Simulation summary

the reaction MoCp(CO)* → Mo(CO)* + (Cp)* on Mo(110) was studied in harmonic transition-state theory on rev-vdW-DF2 (remark: this method missed its lab check on barriers), where its log10 of the reverse rate constant in s⁻¹ at 300 °C, per site at unit coverages equals 6.9. the dissociation of adsorbed RuO₃ into adsorbed RuO₂ and O on C-precovered Ru(0001) (3.9 C atoms per nm²) (1.02 nm² cell) was studied in harmonic transition-state theory on rev-vdW-DF2 (remark: this method missed its lab check on clean surfaces' barriers; the layer rearranges into a higher form than its reference, and a lower one may exist; the search may have missed a lower arrangement of the layer), where its log10 of the reverse rate constant in s⁻¹ at 300 °C, per site at unit coverages equals 6.1. H loss from SiH₂I₂* to give SiHI₂* and H* on Si-terminated C49-TiSi₂(021) (a axis shortest, b axis longest) was studied in harmonic transition-state theory on r2SCAN+rVV10//rev-vdW-DF2 (remark: the same calculation in rev-vdW-DF2 missed its lab check on barriers; the surface itself rearranges; it probably has a faster way to split; the saddle is mainly another motion than the bond's breaking; further bonds break past the saddle), where its log10 of the reverse rate constant in s⁻¹ at 300 °C, per site at unit coverages equals -0.9. Within harmonic transition-state theory on rev-vdW-DF2, the reaction SiBr* → Br* + Si* on Si-terminated hexagonal MoSi2(10-11) (remark: this method missed its lab check on barriers; the surface itself rearranges) is found to have a log10 of the reverse rate constant in s⁻¹ at 300 °C, per site at unit coverages of 5.9.